Computed values

compound; space group; case; experimental value; functional; remark; electron affinity χ [eV]
zincblende AlSb (110); -; 4.4 Å thin film; electron affinity 3.65 eV (single crystal, (110) face, photoelectric threshold minus gap); PBEsol; -; 3.80
β-Ag2Te (001); P21/c; 15.5 Å thin film; -; RPBE; -; 3.90
monoclinic HfO2 (001); P21/c; 10.5 Å thin film; HfO2 (phase not stated): electron affinity 2.5 eV; r2SCAN; -; 2.76
α′-Ga2S3 (010); Cc; 6.6 Å thin film; -; AM05; -; 3.80
BeZn2S2Se; Imm2; (010) surface, 16.7 Å film; -; PBE; -; 3.19
indium bromide InBr; Cmcm; 2D sheet, 3 layers thick; -; HSE06@PBE; -; 3.01
wurtzite ZnSe; P63mc; (11-20) surface, 4.0 Å film; ZnSe (cubic, F-43m): electron affinity 4.09 eV; PBE; -; 3.33
PtSeTe; P3m1; 2D sheet, thickness 1 layer; -; r²SCAN+D3(BJ)-ATM; doubtful; 3.85